Compound & Space group & System & Method & Result \\
\hline
W4MoGe5Si5 & P1 & Al substituting for Ge (next to 2 Ge, 3 Si and 5 W), 1 in 10 & r2SCAN & lattice constant a 4.612 Å; lattice constant b 6.530 Å; lattice constant c 7.996 Å; mean distance from the doped site to its 10 nearest neighbours 2.664 Å; change in volume per atom -0.122 % \\
SnGe4C & I-4m2 & - & PBEsol & volume 20.5 Å³/atom \\
ZnGa$_{2}$GeO$_{6}$ & P$\bar{3}$m1, no. 164 & O-site N (N$_\text{O}$) (next to 3 Ga), 1-in-24 replacement & PBE0 & calculated gap between filled and empty levels 1.730 eV; net spin moment of the cell 1 μB; largest spin moment on one atom 0.655 μB \\
MgY$_{4}$Rh$_{5}$ & P4/mmm, no. 123 & Y-site Ti (Ti$_\text{Y}$) (14-fold site), 1-in-16 replacement & HSE06 & density of states within about 0.4 eV of the Fermi level 0.300 states/eV per atom \\